First-principles data

Formula  System  Functional  Remark  Quadrupole coupling C_Q of ⁷¹Ga [MHz]
amorphous InGaZnO4 of low density (5.53 g/cm³)  Ga atom (bonded to 4 O; 3.94 Å from the defect) at an O vacancy holding one H (charge +1; as H on metal; the missing O was bonded to 2 In and 1 Zn; nearest metals In at 2.1 Å, In at 2.1 Å, Zn at 2.7 Å, Zn at 3.6 Å and Zn at 3.6 Å)  LAK on r²SCAN geometries  such values missed their lab check; a learned potential made the glass  -24.0